MoSi2(110) surface step SiHOH(a) → SiOH(a) + H(a) (tetragonal phase, Mo/Si-terminated) / harmonic transition-state theory on r²SCAN+rVV10//rev-vdW-DF2 (remark: the same calculation in rev-vdW-DF2 missed its lab check on barriers) / log10 of the forward rate constant in s⁻¹ (200 °C): 5.6 / log10 of the forward rate constant in s⁻¹ (300 °C): 7.0 / log10 of the forward rate constant in s⁻¹ (400 °C): 8.0 / log10 of the backward rate constant in s⁻¹ (300 °C, per site at unit coverages): 7.7
an extra Al atom in amorphous Si2N2O, charge 0, mean over cells' lowest sites / r2SCAN meta-GGA (remark: not checked against measurements; a learned potential made the glass; charge or spin leaves the guest in some cells; the guest binds to a flaw of the glass in some cells; the glass settled further in some cells) / solution energy (against bulk Al): 0.07 eV / solution energy (against a free Al atom): -3.52 eV
gallium zinc oxide (amorphous, 2 Ga per 1 Zn), Ga atom (bonded to 5 O at 1.87 to 2.18 Å), defect-free, melt-quenched sample 2 / r2SCAN meta-GGA (remark: such values missed their lab check; a learned potential made the glass; the sign means little, as η is near 1) / quadrupole coupling C_Q of ⁷¹Ga: 13.7 MHz / field-gradient asymmetry η: 0.94
amorphous Ga-Zn oxide (Ga:Zn = 1:2), O atom (bonded to 1 Ga and 3 Zn; to 1 Ga and 2 Zn without the defect; 3.05 Å from the defect) at interstitial H (charge -1; as H on metal; nearest metals Zn at 1.6 Å, Zn at 1.7 Å, Zn at 2.9 Å, Ga at 3.0 Å and Zn at 3.2 Å) / LAK on r²SCAN geometries (remark: such values missed their lab check; a learned potential made the glass; usually not the lowest form at this charge) / quadrupole coupling C_Q of ¹⁷O: 2.87 MHz
reaction Ir(Me-amd)(CO)2* + O* → Ir(CH3NC(CH3)NCH2)(CO)2* + OH* on Ir(111), Me-amd: N,N'-dimethylacetamidinate / harmonic transition-state theory on RPBE//rev-vdW-DF2 / log10 of the forward rate constant in s⁻¹ (200 °C, per site at unit coverages): -2.5 / log10 of the forward rate constant in s⁻¹ (300 °C, per site at unit coverages): 0.0 / log10 of the forward rate constant in s⁻¹ (400 °C, per site at unit coverages): 1.8 / log10 of the backward rate constant in s⁻¹ (300 °C, per site at unit coverages): 7.5
one adsorbed N atom on an Ru(0001) substrate / r²SCAN+rVV10 (remark: this method missed its lab check on barriers; the program warned about an electronic state) / hopping diffusion barrier in the easiest direction: 0.949 eV
bare W(110), reaction nPrCOOH → C4H7O* + O* + H* (in which further bonds part too; nPrCOOH = butanoic acid), 1.13 nm² cell, gas at 10 Pa / transition-state theory on optB88-vdW//r²SCAN+rVV10 (remark: r2SCAN+rVV10 missed its lab check on sticking probabilities; other bonds change too; the adsorbed molecule has a nearly broken bond; with estimated vibrations) / log10 of the net rate per site in s⁻¹, ignoring competing reactions (150 °C): 4.4 / log10 of the net rate per site in s⁻¹, ignoring competing reactions (250 °C): 4.4 / log10 of the net rate per site in s⁻¹, ignoring competing reactions (350 °C): 4.4 / log10 of the net rate per site in s⁻¹, ignoring competing reactions (450 °C): 4.3
freestanding HfO2 membrane with (111) faces and 5 cation layers, derived from the cubic Fm-3m polymorph, after adsorption of 2 H2O per 44 Å² on each of the two surfaces / r²SCAN+rVV10 (remark: not checked against measurements; the film left that phase as it relaxed, and what it became depends on the search) / change from the bulk in the spacing between cation layers 1 and 2 (counted from the surface, mean of both faces): 7.4 % / change from the bulk in the spacing between cation layers 2 and 3 (counted from the surface, mean of both faces): 5.1 %
polar orthorhombic (Pca21) ZrO2 with Sr on 6.25% of the cation sites and compensating vacancies on 3.12% of the O sites, (001) film at +2% biaxial strain, one quasi-random Zr30Sr2O62 cell, single domain, axis 1 the long one and 3 along the polarization as counted from fluorite / r²SCAN+rVV10 (remark: not checked against measurements) / elastic constant C44: 75 GPa / elastic constant C55: 55 GPa / elastic constant C66: 78 GPa
Si-O bond-breaking step in wet etching of a silylated oxide or low-k film by aqueous HF2⁻ (cluster model SiF3-OSi(CH3)3), explicit solvation by 3 further H2O, 1 mol dm⁻³ etchant, by an associative mechanism / ωB97M-V/SMD//B3LYP-D4 (remark: this method missed its lab check; no saddle was found, so a constrained structure stands in for it) / Gibbs energy of the first transition state relative to the separated reactants (Si-F forms, 25 °C): 30.1 kJ/mol
SiOCH, modeled as methylated amorphous SiO2 with 2.8 Si-CH3 and 1.4 OH per nm², reaction O-[C4H12NSi]* + Ru(EtCp)(NC4H4) → O-Ru(NC4H4)* + [C4H12NSi]EtCp (Ru(EtCp)(NC4H4) = (ethylcyclopentadienyl)(pyrrolyl)ruthenium) at a full inhibitor layer of bis(dimethylamino)dimethylsilane (bound by SiMe2(NMe2)2 + H* → SiC4H12N* + C2H7N; 0.7 per nm²), in-plane cell area 1.45 nm², pressure of the gas 10 Pa / transition-state theory on ωB97M-V//r²SCAN+rVV10 (remark: not checked against measurements; a higher saddle may lie on the way; no saddle was found; one patch of a glass that a learned potential made; the products lie above the transition state; the slab may have a lower form; with estimated vibrations) / log10 of the net rate per site in s⁻¹, ignoring competing reactions (150 °C): -41.8 / log10 of the net rate per site in s⁻¹, ignoring competing reactions (250 °C): -33.1 / log10 of the net rate per site in s⁻¹, ignoring competing reactions (350 °C): -27.7
a free-standing (001) film of 6 cation layers cut from polar orthorhombic (Pca21) Hf0.5Zr0.5O2, polar axis c, Hf and Zr in alternate planes, with 1 HF taken up on each face per 26 Å² cell, faces named by its polarization as cut / r²SCAN+rVV10 (remark: not checked against measurements; the film left that phase as it relaxed, and what it became depends on the search) / change from the bulk in the spacing between cation layers 1 and 2 (counted from the polarization's positive face): -8.7 % / change from the bulk in the spacing between cation layers 2 and 3 (counted from the polarization's positive face): 12.0 % / change from the bulk in the spacing between cation layers 3 and 4 (counted from the polarization's positive face): -8.9 % / change from the bulk in the spacing between cation layers 4 and 5 (counted from the polarization's positive face): 12.0 % / change from the bulk in the spacing between cation layers 5 and 6 (counted from the polarization's positive face): -8.7 %
N on O's site in amorphous In-Ga oxide (In:Ga = 2:1), mean over 3 sites with 4 In around the replaced O / HSE06 hybrid DFT (remark: a learned potential made the glass; not checked against measurements, and a related check on crystals missed) / transition level above valence band (+1/-1): 1.83 eV
monoclinic (P21/c) HfO2 with Gd on 6.25% of the cation sites, Ce on 3.12% of the cation sites and compensating vacancies on 1.56% of the O sites, stress-free, one quasi-random Hf29Gd2CeO63 cell / DFT-LDA (remark: not checked against measurements; 4f levels left out) / calculated band gap (counting any defect levels): 1.85 eV
transition state of the gas-phase abstraction Rh(C2H4)2(acac) + OH → Rh(CH3C(O)CHC(CH2)O)(C2H4)2 + H2O, doublet path; acac: acetylacetonate / ωB97X-D3(BJ) / magnitude of the imaginary frequency: 972 cm-1 / C-O distance (additional bond between the two reactants): 2.53 Å / C-O Mayer bond order (additional bond between the two reactants): 0.12 / total Hirshfeld charge on the first reactant's atoms: 0.08 e / net spin population on the first reactant's atoms: 0.35
trimethylaluminium on clean IrO2(110), adsorbed as the whole molecule, 0.83 per square nanometre / r²SCAN+rVV10 (remark: the thin slab distorts; at best metastable, as a reacted form is lower in r2SCAN+rVV10) / deformation energy of the surface: 0.20 eV / deformation energy of the adsorbate: 0.63 eV / interaction energy of the deformed adsorbate and surface: -3.09 eV / nonlocal dispersion term of the adsorption energy: -0.50 eV